DFT results

α-arsenic(III) telluride, phosphorus-for-tellurium substitution (P_Te), 4i Wyckoff site, 3 As neighbours, mean distance 2.80 Å | HSE06 hybrid DFT | closest phosphorus–arsenic distance, charge state -1 2.37 angstrom | Δr(P) from the lattice site, q = -1 0.27 angstrom